DFT results

[LAK ΔSCF on r2SCAN geometries] metal-insulator-metal stack (amorphous HfO2, Ti3AlC(001) electrodes), Al atom (bonded to 1 Cl at 2.24 Å and 8 Ti at 2.66 to 3.20 Å; bonded to the added Cl; 0.3 Å into the electrode from the electrode's outer plane) at Cl on O's site (1.9 Å into the amorphous HfO2 from the electrode's outer plane) in a stack (remark: atoms' shifts narrowly missed their lab check; one small model of the interface; the stack's own moments are left out; the frozen core made Al's shifts 12% off in test molecules): ΔBE of Al 2p (reference: mean line inside the electrode, defect absent) = 0.41 eV
[r2SCAN ΔSCF on HSE06 geometries] amorphous Al2O3 on amorphous InGa3Zn2O8, Al atom (bonded to 4 O at 1.71 to 1.86 Å; 1.9 Å from the defect's centre; 0.4 Å into the amorphous InGa3Zn2O8 from the interface) at N on O's site with added H (charge +6; 1.6 Å into the amorphous InGa3Zn2O8 from the interface) in a stack (remark: atoms' shifts narrowly missed their lab check; one small model of the interface; includes a wider rearrangement of the stack; an unsure alignment; a final state kept from drawing electrons into an empty level; the frozen core made Al's shifts 12% off in test molecules): Al 2p chemical shift relative to the same atom in the absence of the defect = 1.34 eV